Computed values

| formula | space group | case | method | Seebeck coefficient at 300 K (doping 1e+18 per cm³) [μV/K] | Seebeck coefficient at 300 K (doping 1e+19 per cm³) [μV/K] | Seebeck coefficient at 300 K (doping 1e+20 per cm³) [μV/K] | Seebeck coefficient at 300 K (doping 1e+21 per cm³) [μV/K] |
|---|---|---|---|---|---|---|---|
| HfGeTe4 | Cmc21 | p-type carriers | HSE06 + spin-orbit coupling | 363 | 180 | 64 | 29 |
| ullmannite-type BiIrS | - | electron transport | HSE06 + spin-orbit coupling | -546 | -351 | -182 | -91 |